Crystal, System, Functional, Remark, "Si 2p3/2 binding energy (referenced to the vacuum level of the adsorbate-free surface, calibrated to one measured line) [eV]", Si 2p3/2 relative binding energy (substrate line set to zero) [eV]
clean Si(100)-p(2×2) surface with asymmetric dimers, "surface Si atom (bonded to 3 Si, and to N of the adsorbate; 0.2 Å below the adsorbate-free surface's top heavy atom) beside reacted Ta(NtBu)(NEt2)3 (split into C12H29N3Ta (on Si) and C4H10N (on Si)), at a coverage of 0.42/nm²", PBEsol ΔSCF on r2SCAN+rVV10 geometries, "its lab check passed, but had no case like this; other products may be lower", 104.46, 0.12